At the r2SCAN meta-GGA level, γ-Na2MoO4 shows a density of states effective mass for electrons of 2.4 mₑ, an effective density of states in the conduction band at room temperature of 9.4e+19 cm^-3, a spacing of the two lowest CBs of 0.17 eV, a mh of 5.9 mₑ, a mh* (DOS) of 10 mₑ and a NV (300 K) of 8.5e+20 cm^-3.
At the r2SCAN meta-GGA level, Ca5Ga6O14 [Cmc21] shows a density of states effective mass for electrons of 0.40 mₑ, an effective density of states in the conduction band at room temperature of 6.3e+18 cm^-3, a spacing of the two lowest CBs of 1.30 eV, a mh of 4.7 mₑ, a mh* (DOS) of 7.9 mₑ and a NV (300 K) of 5.6e+20 cm^-3.